BEEF-vdW + harmonic transition-state theory on rescaled rev-vdW-DF2 geometries and vibrations run on outward migration of atomic oxygen at the scandium-terminated (010) surface of ScSi, c shortest, b longest, most weakly held atom of an adsorbed O layer, 5.2 atoms per nm² (3 per cell), remainder left on the surface, deeper minimum (2.15–4.3 Å) to shallower minimum (≤ 2.15 Å), both lowest-energy sites (remark: not checked against measurements; metastable, as a structure with a displaced host atom lies lower; rough, as the saddle is mainly a motion of other atoms; the saddle leads to a state with a displaced host atom) finished: rate constant at 200 °C expressed as log₁₀(k/s⁻¹) = 5.1, rate constant at 300 °C expressed as log₁₀(k/s⁻¹) = 6.5, rate constant at 400 °C expressed as log₁₀(k/s⁻¹) = 7.5
LAK on r2SCAN geometries run on amorphous In-Ga-Zn-O (In:Ga:Zn = 4:1:1), O atom (bonded to 2 In and 1 Ga; 3.33 Å from the defect) at interstitial H (charge -1; as H on metal; nearest metals Ga at 1.6 Å, In at 2.8 Å, In at 3.1 Å, In at 3.3 Å and Ga at 3.3 Å) (remark: such values missed their lab check; a learned potential made the glass; usually not the lowest form at this charge) finished: NQCC C_Q for ¹⁷O = 3.73 MHz
PBEsol on HSE06 geometries run on monoclinic HfO₂, Al substituting for Hf neighboring Ta substituting for Hf, charge -1, spin 1/2, about C1 symmetry, nucleus: O with 1 Ta at 2.03 Å and 2 Hf at 2.08 to 2.09 Å, 2.03 Å from the atom with the most spin finished: isotropic ¹⁷O hyperfine constant A_iso = 3.64 MHz, axial component of the ¹⁷O hyperfine tensor, (A∥ − A_iso)/2 = -3.99 MHz, nuclear quadrupole coupling constant of ¹⁷O = 2.31 MHz, Voronoi spin population of the atom = 0.048 electrons
HSE06 (relaxed in HSE06) run on H_i in a-In-W-Zn-O (In:W:Zn = 3:1:2) (remark: a learned potential made the glass; not checked against measurements) finished: site-to-site spread (1σ) in the energy of an OH group next to two trapped electrons, referenced to the hydride, for charge state -1 = 0.41 eV
ωB97M-V/SMD//B3LYP-D4 run on second intermediate in the aqueous cleavage of the Si-Si bond of Si(OH)3-Si(SiH3)3 (a cluster model of silicon) by water, 3 further explicit waters, in pure water, associative path; at this point: with the bond broken and a new group on the center finished: IAO partial charge of the central Si = 1.96 e, leaving-silicon IAO charge = -0.56 e
PW6B95-D3(BJ)//ωB97X-D3(BJ) run on the gas-phase protolysis AlH(CH3)2 + H2 → AlH2(CH3) + CH4 finished: molar reaction enthalpy ΔrH at T = 298 K = -14.6 kJ mol⁻¹
harmonic transition-state theory on optB88-vdW//rev-vdW-DF2 run on the reaction AlH(CH3)2* + CuCl* → AlH(CH3)2Cl* + Cu* on Al/Cu-terminated θ-CuAl2(101) (remark: the same calculation in rev-vdW-DF2 missed its lab check on barriers; a bond is so stretched that an adsorbate may be little more than its pieces; further bonds break past the saddle) finished: log10 of the reverse rate coefficient in s⁻¹ per surface site at 300 °C, for unit coverages of the reacting species = 9.7
harmonic transition-state theory on r2SCAN+rVV10//rev-vdW-DF2 run on reaction SiH4* → SiH3* + H* on Si-terminated CoSi2(111) precovered with 2.7 Me-amd per nm², 1.49 nm² cell, Me-amd: N,N'-dimethylacetamidinate (remark: the same calculation in rev-vdW-DF2 missed its lab check on clean surfaces' barriers; the layer rearranges into a lower form than its reference; the layer has a lower arrangement that the search missed; counts from the reactant's rearranged layer) finished: log10 k_fwd (s⁻¹) at 200 °C = 7.1, log10 k_fwd (s⁻¹) at 300 °C = 7.9, log10 k_fwd (s⁻¹) at 400 °C = 8.4, log10 of the reverse rate coefficient in s⁻¹ per surface site at 300 °C, for unit coverages of the reacting species = -0.8